- TiAgAl2 (P4mm), neutral Al vacancy (next to 4 Ag and 8 Al), 32-atom cell, from the pure elements: PBEsol E_f 0.43 eV